DFT results

Compound; System; Theory; Remark; ΔE_removal at the most favorable site found, with any ligands drawn from the surface [eV]
Ge(111), with one H on each top Ge atom, after replacing 0.8 H per nm² by Cl; removal of one surface atom as GeCl(g), 1.25 nm² cell; HSE06//r2SCAN+rVV10; "not checked against measurements; an upper bound"; 4.81